DFT results

Q: What does rSCAN give for tetragonal ordered CsGeCl₁.₅Br₁.₅ [P-4m2, no. 115]?
A: The computed minimum direct band gap is 0.667 eV.